Crystal & Space group & Functional & Result \\
\hline
AsSb & P21/m, no. 11 & DFT (LDA) & average DOS within approximately ±0.2 eV of the Fermi level 0.191 states/eV per atom; average v_F 6.103 10⁵ m/s \\
V2MoS8 & Cmm2, no. 35 & r²SCAN+D3(BJ) & V/N 25.7 Å3/atom \\
Sr4CuO5 & I4/m, no. 87 & DFT-r2SCAN & E_form -2.41 eV atom⁻¹ \\
Nb2NiCo3 & R-3m, no. 166 & mBEEF & calculated bandgap energy 0.00 eV \\